quartz (silica) (P3$_2$21), $\mathrm{C_{Si}}$–$\mathrm{Mg_{Si}}$ center, charge -1, spin 1/2, about C1 symmetry, nucleus: O with 2 Si at 1.61 to 1.62 Å, 2.52 Å from the atom with the most spin
functional: HSE06
principal component of A(¹⁷O) with the smallest absolute value: -8.49 MHz
oxygen-17 hyperfine interaction tensor eigenvalue with the middle absolute value: -8.67 MHz
¹⁷O principal hyperfine coupling constant (largest in magnitude): -33.2 MHz
core-polarization contribution to the ¹⁷O isotropic hyperfine coupling constant: 6.29 MHz

amorphous Al$_2$O$_3$ with an orthorhombic Hf$_{0.5}$Zr$_{0.5}$O$_2$(100) overlayer, Hf atom (bonded to 7 O at 2.07 to 2.29 Å; 1.0 Å into the orthorhombic Hf0.5Zr0.5O2 from the interface) in a stack
functional: HSE06
remark: one small model of the interface; the alloy is an ordered stand-in
Hf IAO charge (ground state): 1.60 e

3C-silicon carbide, $\mathrm{Sc_{Si}}$, -1 charge state, 1 × 10²⁰ defects per cm³, excluding phonon scattering by free carriers
functional: r2SCAN + T-matrix and Boltzmann transport
remark: this method missed its lab check on dopants that give free carriers; the defect's scattering is probably a little low
average phonon-defect scattering rate at 2 THz due to force-constant changes only: 0.19 ns⁻¹
average phonon-defect scattering rate at 3 THz due to force-constant changes only: 1.0 ns⁻¹
average phonon-defect scattering rate at 4 THz due to force-constant changes only: 4.2 ns⁻¹
average phonon-defect scattering rate at 6 THz due to force-constant changes only: 65 ns⁻¹
average phonon-defect scattering rate at 8 THz due to force-constant changes only: 150 ns⁻¹
average phonon-defect scattering rate at 12 THz due to force-constant changes only: 37 ns⁻¹

rhodium silicide (P2$_1$3), $\mathrm{Si_{Rh}}$
functional: PBEsol + dilute-defect thermodynamics with r2SCAN vibrations
remark: not checked against measurements
log10 of the equilibrium defect concentration per lattice site at 400 °C in the stoichiometric crystal: -25.1
log10 c$_{eq}$ (per lattice site) at 400 °C, Rh-rich by 0.2 at.%: -35.8
log10 c$_{eq}$ (per lattice site) at 400 °C, Si-rich by 0.2 at.%: -11.5

alpha-gallium nitride, $\mathrm{N_{Ga}}$, charge +2, Cs symmetry, local vibrational mode: the 3rd highest of 7
functional: r²SCAN
harm. freq.: 863 1/cm
harmonic wavenumber after ¹⁴N → ¹⁵N isotopic substitution at the defect N atom: 859 1/cm

bcc Mo(110)/O/bcc Mo(110) junction with 21.4 O atoms per nm², from bottom to top, no twist between close-packed directions
functional: r²SCAN
remark: this method missed its lab check; an idealized interface; the parted faces rebuild; a lower structure may exist
work of separation at the weakest cut: 1.58 J/m2

amorphous mixed oxide of indium, gallium and zinc in the atomic proportions 3:1:2, In atom (bonded to 5 O; 2.12 Å from the defect) at an O vacancy (charge +2; the missing O was bonded to 3 In; nearest metals In at 2.1 Å, In at 2.2 Å, In at 2.6 Å, In at 2.7 Å and Zn at 3.6 Å)
functional: r²SCAN
remark: such values missed their lab check, which had only other elements; a learned potential made the glass
¹¹⁵In quadrupolar coupling constant C_Q: 201 MHz
EFG asymmetry parameter η: 0.79

InGaZnO$_4$ (amorphous, low density, 4.75 g/cm³), O atom (bonded to 1 In, 2 Ga and 1 Zn at 1.88 to 2.23 Å), quenched sample no. 4, free of defects
functional: LAK on r2SCAN geometries
remark: such values missed their lab check; a learned potential made the glass
¹⁷O quadrupolar coupling constant C_Q: 3.71 MHz

gas-phase ion-pair formation e⁻ + RuMe(CO) → RuMe⁻ + CO⁺ + e⁻
functional: CCSD(T)//ωB97X-D3(BJ)
remark: not checked against measurements; some of this molecule's thresholds have a large triples correction
thermochemical threshold at 0 K: 15.23 eV

H⁺ dissociation from aqueous [CrCl$_4$(H$_2$O)$_2$]⁻ to form [CrCl$_4$(OH)(H$_2$O)]²⁻
functional: PBE0-D3(BJ)/SMD//B3LYP-D4 with 12 explicit outer waters
remark: the same calculation in ωB97M-V/SMD missed its lab check; the method's mean absolute error on like measurements is 2.2 log units
acid dissociation constant (pKa) at 25 °C: 8.7

gaseous Ir(OAc), name: (acetato)iridium
functional: binary-encounter-Bethe (BEB) theory on Hartree-Fock orbitals with an ωB97M-V threshold
remark: not checked against measurements; its ionization threshold is unsure; Hartree-Fock's electronic state may differ from DFT's; a ground state's spin is unsure
peak electron-impact total ionization cross section (TICS): 13.4 Å²
electron energy at the peak of the ionisation cross section: 82 eV

hydroxylated bixbyite In$_2$O$_3$(111) (3.4 bridging OH nm⁻²) after exchange of 3.4 OH nm⁻² for Cl, removal of one surface atom as InCl3(g), periodic surface cell, 1.78 nm² in area
functional: r2SCAN+rVV10
remark: not checked against measurements; an upper bound
E$_{removal}$ (easiest site found, any ligands from the surface): 6.50 eV